{"compound": "Ba2SrCaTi4O12", "space_group": "I4/mmm", "method": "DFT-PBE", "remark": "doubtful: it includes the strain energy of another functional's geometry", "excess enthalpy over a mechanical mixture of P4/mmm BaSrTi2O6 and P4/mmm BaCaTi2O6 [meV atom⁻¹]": 0.139}
{"compound": "YGa2AlN4", "space_group": "Pm", "method": "MACE-MPA-0 (machine-learned potential)", "volume [Å³/atom]": 12.9}
{"compound": "rock-salt PbSe", "space_group": "Fm-3m", "system": "(110) surface plane, 13.2 Å film", "method": "WC", "remark": "doubtful: it includes the strain energy of another functional's geometry", "surface formation energy [J m⁻²]": 0.40}
{"compound": "trigonal Mg2ZnO3", "space_group": "P-3m1", "system": "(10-10) surface plane, 7.8 Å film", "method": "hybrid DFT (HSE06)", "EA [eV]": 3.80}
{"compound": "rhombohedral Al5P4As", "space_group": "R3m", "system": "Ge incorporated on the P sublattice (Ge_P) (site 1 of 4), 1 in 12", "method": "DFT (r2SCAN)", "remark": "doubtful: it includes the strain energy of another functional's geometry", "substitution energy E_sub [eV]": 2.64}
{"compound": "orthorhombic Na4AgCl5", "space_group": "Immm", "system": "(100) surface plane, 4.0 Å film", "method": "PBE+D3(BJ)", "theoretical direct band gap [eV]": 3.659}
{"compound": "tetragonal Cs4RbCa2As3", "space_group": "I4/mmm", "method": "DFT-PBE", "compression modulus [GPa]": 17}
{"compound": "tetragonal YScPb", "space_group": "I4/mmm", "system": "(100) surface plane, 9.0 Å film", "method": "DFT (r2SCAN)", "surface formation energy [J m⁻²]": 1.25}
{"compound": "trigonal Ag2In3", "space_group": "P-3m1", "system": "(0001) surface plane, 5.8 Å film", "method": "DFT (r2SCAN)", "surface formation energy [J m⁻²]": 0.48}
{"compound": "monoclinic WMoS2Se2", "space_group": "Cm", "system": "nanosheet, 5 layers", "method": "DFT (LDA)", "EA [eV]": 4.37}
{"compound": "α-quartz GeO2", "system": "F incorporated on the O sublattice (F_O), 1 in 18", "method": "DFT-PBEsol", "unit cell dimension a [angstrom]": 5.028, "cell parameter along the c axis [angstrom]": 5.740, "⟨d_NN⟩ (dopant site, 2-fold coordination) [angstrom]": 1.937, "volume change per atom [%]": 2.841}
{"compound": "CoNi3Si8", "space_group": "Pm-3m", "system": "neutral Si interstitial, 24-atom cell", "method": "DFT-PBE", "largest host-atom relaxation distance [angstrom]": 0.326}